First-principles data

| formula | space group | method | volume [Å³ per atom] |
|---|---|---|---|
| Pd4Cu4Au3 intermetallic | Immm | r2SCAN | 14.5 |
| HfRh2Zn intermetallic | P4/mmm | r2SCAN | 15.0 |